Calculated properties

tetragonal HfO₈Ti₂V (space group P4̄m2)
functional: DFT (r2SCAN)
DOS near EF (about ±0.4 eV): 0.237 states/eV per atom
electron spin polarization in an energy window around EF: 98.77 %
maximum local spin moment: 1.039 Bohr magnetons

tetragonal CuPt₂ (space group I4/mcm)
functional: PET-OMat-S (machine-learned potential)
volume: 14.6 Å³ per atom

columbite titanium dioxide, uniaxial strain ε = +1% along [010]
functional: GFN1-xTB (tight binding)
remark: doubtful
average electron effective mass: 4.62 m0
measured: unstrained TiO2 (anatase, I41/amd): electron mass = 1 m_e (approximate)

Sc3P2 (space group P4/m), -1.5% biaxial strain in the (001) plane
functional: SevenNet-l3i5 (machine-learned potential)
E_strained − E_unstrained: 4.624 meV/atom
avg. in-plane stress (+ = tension): -2.631 GPa